DFT results

DFT-r2SCAN gives BaLa6Al2ThN6 (#38) a density of 6.61 g/cm³, an energy above competing phases of 83 meV/atom, a cohesive energy of 5.44 eV/atom and a states at Fermi level of 0.41 per eV per atom. DFT-r2SCAN predicts that SrAl2ThO6 (strontium aluminum thorium oxide) (#225) has a density of 7.35 g/cm³ and a cohesive energy of 6.71 eV/atom.